Computed values

Q: What does DFT (r2SCAN) give for the N interstitial in Hf1 O3 Sr1 in Pnma?
A: The N binding energy (one added atom) is -4.17 eV, the effective volume of one added nitrogen atom is 8.3 Å^3 and the Δμ$_{tot}$ of the cell upon incorporation of a single N atom is 1 Bohr magnetons.

Task: estimate the DFT (r2SCAN) result for O24 Sm11 Y5 in P1.
Answer: bulk elastic modulus 144 GPa

Q: What does PET-OMATPES scaled to r2SCAN, in a cluster expansion on structures that the potential relaxed and DFT didn't give for Be1 Ni1 in Pm$\bar{3}$m (remark: or higher)?
A: The order–disorder transition temperature from an MLIP-based cluster expansion scaled to DFT is 4000 K and the DFT-scaled temperature for complete loss of chemical long-range order from an MLIP cluster expansion (CE) is 4000 K.

Task: estimate the the study of a defect (r2SCAN+rVV10, against HSE06's band edges) result for the Na interstitial in S2 Te1 in R$\bar{3}$m.
Answer: ΔH$_{f}$ of the defect at E$_{F}$ = E$_{VBM}$ + E$_{g}$/2 in its most favorable growth limit -0.41 eV and ΔE$_{f}$ of the interstitial (E$_{F}$ at mid-gap, μ of the pure element) -2.87 eV

Task: estimate the DFT (r2SCAN) result for Mn7Si3O14 in P21.
Answer: calculated bandgap 0.84 eV

Task: estimate the DFT (r2SCAN) result for Ca3 Pt1 Sr1(103) in Pbcm.
Answer: surface energy 0.54 J m⁻²

Q: What does DFT (r2SCAN) give for Hf3 N1 in R$\bar{3}$c?
A: The G-modulus is 88 GPa and the Young's modulus is 223 GPa.

Q: What does DFT (r2SCAN) give for LiTmSiO4 in Pnma?
A: The mass density is 5.48 g cm⁻³ and the energy above the lowest-energy combination of other phases is 9 meV atom⁻¹.

Task: estimate the r2SCAN+U result for As1 Bi1 Ni1 O5 in P$\bar{1}$.
Answer: magnetic moment 0.00 μB/atom

Task: estimate the hybrid DFT (HSE06) result for La3SnN2 in P63/mmc.
Answer: calculated bandgap 0.00 eV

Task: estimate the DFT (r2SCAN) result for Al1 B2 Ir5 Mg2(100) in P4/mbm.
Answer: surface energy 2.36 J m⁻²

Q: What does r2SCAN+rVV10 give for monoclinic NbTe2 in C2/m?
A: The bulk elastic modulus is 41 GPa.

Q: What does r2SCAN+rVV10 give for spinel Dy$_{2}$CdS$_{4}$?
A: The G-modulus is 23 GPa and the Young's modulus is 64 GPa.

Q: What does r2SCAN+U give for Ba8 Ca7 F56 Hg1 Mo8(010) in P1 (remark: may be polar)?
A: The surface energy is 0.55 J m⁻².

Task: estimate the r2SCAN+rVV10 result for Gd2 Os1 in Pnma (remark: the magnetic order is undecided).
Answer: largest atomic magnetic moment 7.13 Bohr magnetons, μ$_{0M}$ 2.37 T, absolute spin polarisation at the Fermi level 32 % and energy gain of the FM state over the most stable alternative spin configuration 4 meV per magnetic atom

Q: What does hybrid DFT (HSE06) give for warwickite-type MgGaO(BO$_{3}$)?
A: The volume per atom is 9.4 Å^3/atom.